DFT results

- 6-layer stack of BN in Ab Bc Ca Bc Ab Bc stacking, stacking written from the bottom layer up, anion sites capitalized: r²SCAN+rVV10 spacing between the facing atomic planes of layers 1 and 2 (from the bottom) 3.277 Å, spacing between the facing atomic planes of layers 2 and 3 (from the bottom) 3.263 Å, spacing between the facing atomic planes of layers 3 and 4 (from the bottom) 3.260 Å, spacing between the facing atomic planes of layers 4 and 5 (from the bottom) 3.261 Å, spacing between the facing atomic planes of layers 5 and 6 (from the bottom) 3.275 Å